According to r²SCAN on HSE06 geometries, the Ta interstitial (Ta_i) in β-silicon nitride (charge +1, spin 1, about S6 symmetry, nucleus: N with 3 Si at 1.76 to 1.77 Å and 1 Ta at 2.41 Å, 2.41 Å from the atom with the most spin, mean of 6 alike) has a ¹⁴N nuclear quadrupole coupling constant of -1.29 MHz and a local spin population from Voronoi analysis of 0.027 electrons.